We ran PBEsol on a (100) thin film of Ta2WTiC4 (tantalum tungsten titanium carbide) (about 9 Å thick, with vanadium in place of the outermost titanium) and found that its work function is 3.88 eV.
When the (1 0 0) surface of Cu3Ge (copper germanide) in #139 (slab thickness = 14.7 Å) is calculated with HSE06, the work function is 4.62 eV. Experimentally, Cu3Ge (ε1 (orthorhombic), Pmmn) has a work function of 4.47 eV (film, epitaxial on c-plane sapphire, twinned, average over surface, KPFM).
When the (1 1 0) surface of BaRu2O8 (barium ruthenium oxide) in #12 (slab thickness = 4.7 Å) is calculated with r2SCAN, the work function is 5.91 eV.
We ran r2SCAN on a (10-10) thin film of Mg-Cu-Zn compound MgCu3Zn2 (about 11 Å thick, with nickel in place of the outermost copper) and found that its work function is 4.27 eV.
When the (0 1 0) surface of Zr2Ti3Si4 (zirconium titanium silicide) in #14 (slab thickness = 6.8 Å) is calculated with r2SCAN, the work function is 3.20 eV.
When the (10-10) surface of Mn2Co3Ge (manganese cobalt germanide) in #164 (slab thickness = 10.4 Å) is calculated with r2SCAN, the work function is 4.36 eV.
We ran vdW-DF-C09 on the (1 0 1) surface of Ni8Sb (nickel antimonide) in #139 (slab thickness = 12.9 Å) and found that its work function is 4.56 eV.
We ran rev-vdW-DF2 on a (11-20) thin film of In2AuCoSb2 (indium gold cobalt antimonide) (with a thickness of about 9 Å, orientation given in the ordered crystal's own axes) and found that its work function is 4.62 eV.
When the (110) surface of SnPtGe in F-43m (11.0 Å film) is calculated with r2SCAN, the work function is 4.67 eV.
We ran HSEsol on the (100) surface of SrNiGe2 in Cmmm (10.3 Å film) and found that its work function is 3.62 eV.
We ran r2SCAN+rVV10 on the (1 1 0) surface of Pd5Te (palladium telluride) in #12 (slab thickness = 9.2 Å) and found that its work function is 4.94 eV.
When the (10-11) surface of Ti-Pt-Zn compound Ti2Pt3Zn2 in #166 (slab thickness = 11.2 Å) is calculated with r2SCAN+SOC, the work function is 3.31 eV.
We ran PBEsol on a (10-10) film of PtAg5 (about 13 Å thick ({11-20} on the underlying hexagonal axes), with Hg for the outermost Ag) and found that its work function is 4.27 eV.
We ran MS-B86bl on a (110) film of Zr2NbIn (about 12 Å thick, with Sn for the outermost In) and found that its work function is 4.16 eV.
We ran PBEsol on a (110) thin film of V-Pt-Zn compound VPt3Zn2 (t_film ≈ 8 Å, surface ∥ parent {110}_tet) and found that its work function is 4.92 eV.
We ran HISS on the (10-10) surface of Y-Pt-Sn compound YPt2Sn in #194 (slab thickness = 3.9 Å) and found that its work function is 3.86 eV.
When the Sc6CN2 (1 0 0) surface in #12 (slab thickness = 13.7 Å) is calculated with HSEsol, the work function is 2.55 eV.
We ran r2SCAN on the (1 1 0) surface of Mo-Pt-Ag compound MoPt2Ag in #123 (slab thickness = 5.9 Å) and found that its work function is 4.82 eV.
When the (1 0 1) surface of Ag-Cu compound Ag9Cu in #83 (slab thickness = 13.5 Å) is calculated with PBEsol, the work function is 4.28 eV.
We ran HSE06 on the (11-20) surface of La3BiS2 in P-3m1 (6.4 Å film) and found that its work function is 2.85 eV.
When a (110) thin film of Au-Ag compound AuAg8 (~12 Å thick ({100} of the parent cubic lattice), outermost Ag replaced by Cd) is calculated with vdW-DF2, the work function is 4.46 eV.
When the (0 1 0) surface of Fe-Pt-Pd-Ni compound Fe2Pt2PdNi in #8 (slab thickness = 5.7 Å) is calculated with r2SCAN, the work function is 4.87 eV.
When the (0 1 0) surface of NbCoAs (niobium cobalt arsenide) in #62 (slab thickness = 5.6 Å) is calculated with PBEsol, the work function is 4.45 eV.
We ran PBEsol on the (1 1 0) surface of Mg-La-Cu-Zn compound MgLaCuZn in #216 (slab thickness = 7.3 Å) and found that its work function is 3.17 eV.